Calculated properties

crystal & space group & system & theory & remark & result \\
\hline
Ruddlesden-Popper phase Ba$_3$Ti$_2$O$_7$ & - & (001) film at 0% biaxial strain, space group Fmm2, the ideal Ruddlesden-Popper cell's axes a ≤ b, single domain at 0 K and fixed strain & r²SCAN+rVV10 with PBEsol's Born charges and ε∞ & this method missed its lab check; functionals disagree on how polar it is; the cell is polar, so this may be a frozen ferroelectric's response & minimum principal static relative permittivity 27.6; intermediate principal component of the diagonalized static dielectric tensor 44.2; static relative permittivity ε$_r$ (maximum principal value) 72.2 \\
amorphous In-Zn-O with In:Zn = 5:1 & - & O atom (bonded to 3 In and 1 Zn at 1.97 to 2.39 Å), pristine structure from quench run 1 & HSE06 on r²SCAN geometries & such values missed their lab check; a learned potential made the glass & electric quadrupole coupling constant C_Q of the O-17 nucleus -2.86 MHz \\
a-SiO$_2$ (4.1 OH/nm²) & - & band of the skeletal bend at CH bonded to two C (mixed with the C-C stretch of CH bonded to two C; skeletal bend at C bonded to two C and Si; the highest in wavenumber of 3 such; one mode per cell) at the reacting site after the step O-H* + SiPh(OMe)3 → O-SiPh(OMe)2* + MeOH, 1.5 nm² per periodic cell & rev-vdW-DF2 & such values missed their lab check in r2SCAN+rVV10; one small patch, and a learned potential made the glass; the product may have lower forms & harmonic frequency 989 cm^-1 \\
cubic Y$_2$O$_3$ & Ia$\bar{3}$ & interstitial Mo atom (Mo$_{i}$) & HSE06 hybrid DFT & a lower state may be missing; less sure for a partly filled d or f shell; the host's gap may be too narrow; this method missed its lab check & (5+/4+) thermodynamic transition level above the valence band edge 1.06 eV; (5+/4+) thermodynamic transition level below the conduction band edge 4.59 eV; (4+/3+) thermodynamic transition level above the valence band edge 1.42 eV; (4+/3+) thermodynamic transition level below the conduction band edge 4.24 eV; (3+/2+) thermodynamic transition level above the valence band edge 2.95 eV; (3+/2+) thermodynamic transition level below the conduction band edge 2.70 eV \\
beta-Ga2O3 & C2/m & Pt on Ga's site, on the Ga site with 6 O neighbours at a mean 2.00 Å, net spin 0 μB at charge +1 and 1 μB at charge 0 & DD-r²SCAN & the host also self-traps holes; such barriers missed their lab check, and real ones can be far lower & classical barrier to hole trapping by the defect in charge state 0, from configuration-coordinate curves 1.05 eV; Marcus barrier for hole capture in charge state 0 0.92 eV \\
the reaction cyclo[C(CC)CCHCCHCH]* → cyclo[C(CC)CCCCHCH]* + H* on Ru(10-11) & - & - & rev-vdW-DF2 & - & transition-state C–H bond length for the bond being broken 1.63 Å; absolute value of the transition-state imaginary frequency, frozen slab 1005 cm^-1; Q$_{ads}$^TS (Bader, net) -1.62 e; ZPE correction to E$_a$,fwd -0.18 eV \\
amorphous In-Ga-O with In:Ga = 1:5 & - & O atom (bonded to 1 In and 2 Ga; 3.23 Å from the defect) at an O vacancy holding one H (charge -1; as H on metal; the missing O was bonded to 3 Ga; nearest metals Ga at 2.1 Å, Ga at 2.2 Å, Ga at 2.3 Å, Ga at 3.1 Å and Ga at 3.7 Å) & r2SCAN meta-GGA & such values missed their lab check; a learned potential made the glass; metals trap two of the electrons, and in HSE06 such forms are almost never as stable as charge +1; includes a lasting rearrangement of the glass & electric quadrupole coupling constant C_Q of the O-17 nucleus 3.50 MHz; EFG tensor asymmetry 0.56 \\
isolated H atom on unsupported monolayer WS$_2$ (1H phase) with one upper-surface S vacancy & - & transition-state structure for through-plane transport & RPBE-D3(0) on r²SCAN+rVV10 geometries & - & M$_{tot}$ (spin) 1 μB \\
reaction acac* → CH3C(CH)O* + CH3CO* on Mo(110) & - & acac: acetylacetonate & rev-vdW-DF2 & this method missed its lab check & forward barrier E$_a$,fwd, referenced to the adsorbed reactant 0.47 eV \\
Pd5ZnSe & P4/mmm & r2SCAN structure & HSE06 + Boltzmann transport with a constant mean free path & the same calculation in r2SCAN missed its lab check; a component's sign depends on the scattering that is assumed & weak-field ordinary Hall coefficient at 295 K with the magnetic field along the a axis 9.79 ×10⁻¹⁰ m³/C; ordinary Hall resistivity per unit field ρ$_H$/B at 295 K for weak B along c (negative for electron-like conduction) -1.47 ×10⁻¹⁰ m³/C; ordinary Hall effect (OHE) coefficient averaged over orientations at 295 K (weak field, negative for electrons) 6.04 ×10⁻¹⁰ m³/C \\
surface reaction SiClOC(CH$_3$)(CHC(CH$_3$)(O))(ads) → acac(ads) + SiCl(ads) on CoSi$_2$(111) with Si termination & - & acac: acetylacetonate & r²SCAN+rVV10//rev-vdW-DF2 & the same calculation in rev-vdW-DF2 missed its lab check & forward barrier E$_a$,fwd, referenced to the adsorbed reactant 1.27 eV \\
aqueous [Sn(H3SiO4)(H2O)4]⁺ & - & roughly square pyramidal, singlet, ligand bound by 1 O, protonated at O ×3; ligand, in any protonation state: silicate & B3LYP-D4/C-PCM with no outer waters & - & O–H bond length of the H with the most positive partial charge 0.972 Å; ZPVE 377.0 kJ mol⁻¹; ligancy of Sn 5 \\